Within rev-vdW-DF2, SiH₂OC(CH₃)(CHC(CH₃)(O))* on Rh(211) (remark: some starts fell apart, so it may be short-lived) is found to have a nearest-neighbour C_ads–Rh_surf distance of 2.15 Å, a nearest-neighbour O_ads–Rh_surf distance of 2.00 Å, a nearest-neighbour Si_ads–Rh_surf distance of 2.31 Å, a nearest-neighbour H_ads–Rh_surf distance of 1.66 Å, a largest C-C bond length inside the adsorbate of 1.52 Å and a longest C-O bond length in the adsorbate of 1.45 Å.